Ag2FePd9 [No. 123]; DFT-r2SCAN; electrons per atom (filled shells, Fe 3d) 6.3; band centre from the Fermi level (filled shells, Fe 3d) -4.12 eV; electrons per atom (filled shells, Pd 4d) 9.3; band centre from the Fermi level (filled shells, Pd 4d) -2.52 eV; electrons per atom (filled shells, Ag 4d) 9.8; band centre from the Fermi level (filled shells, Ag 4d) -4.33 eV
FeIrCuGa [F-43m]; DFT-r2SCAN; electrons per atom (filled shells, Fe 3d) 6.6; band centre from the Fermi level (filled shells, Fe 3d) -3.27 eV; electrons per atom (filled shells, Ir 5d) 8.2; band centre from the Fermi level (filled shells, Ir 5d) -3.24 eV; electrons per atom (filled shells, Cu 3d) 9.7; band centre from the Fermi level (filled shells, Cu 3d) -3.31 eV
HgC10N2H8Br2 [No. 65]; r2SCAN+rVV10; electrons per atom (filled shells, C 2p) 2.7; band centre from the valence band top (filled shells, C 2p) -5.34 eV; electrons per atom (filled shells, Br 4p) 5.7; band centre from the valence band top (filled shells, Br 4p) -1.17 eV
Hf3In5 [No. 65]; DFT-r2SCAN; electrons per atom (filled shells, Hf 5d) 3.2; band centre from the Fermi level (filled shells, Hf 5d) -1.91 eV; electrons per atom (filled shells, In 5s) 1.0; band centre from the Fermi level (filled shells, In 5s) -6.13 eV; electrons per atom (filled shells, In 5p) 2.1; band centre from the Fermi level (filled shells, In 5p) -3.54 eV
AsAuTe [No. 29]; r2SCAN+rVV10; electrons per atom (filled shells, Au 5d) 9.5; band centre from the valence band top (filled shells, Au 5d) -4.72 eV; electrons per atom (filled shells, As 4s) 1.8; band centre from the valence band top (filled shells, As 4s) -10.62 eV; electrons per atom (filled shells, As 4p) 3.4; band centre from the valence band top (filled shells, As 4p) -3.12 eV
Hf2IrPd [No. 63]; DFT-r2SCAN; electrons per atom (filled shells, Hf 5d) 2.9; band centre from the Fermi level (filled shells, Hf 5d) -3.14 eV; electrons per atom (filled shells, Ir 5d) 8.0; band centre from the Fermi level (filled shells, Ir 5d) -3.50 eV; electrons per atom (filled shells, Pd 4d) 9.2; band centre from the Fermi level (filled shells, Pd 4d) -4.11 eV
HoPt4In [F-43m]; DFT-r2SCAN; electrons per atom (filled shells, Ho 5d) 2.1; band centre from the Fermi level (filled shells, Ho 5d) -3.52 eV; electrons per atom (filled shells, Pt 5d) 8.9; band centre from the Fermi level (filled shells, Pt 5d) -3.55 eV; electrons per atom (filled shells, In 5s) 1.3; band centre from the Fermi level (filled shells, In 5s) -5.64 eV
La2TiPd4Sb3 [P-4m2]; DFT-r2SCAN; electrons per atom (filled shells, La 5d) 2.2; band centre from the Fermi level (filled shells, La 5d) -2.32 eV; electrons per atom (filled shells, La 4f) 0.2; band centre from the Fermi level (filled shells, La 4f) -1.74 eV; electrons per atom (filled shells, Ti 3d) 2.7; band centre from the Fermi level (filled shells, Ti 3d) -1.83 eV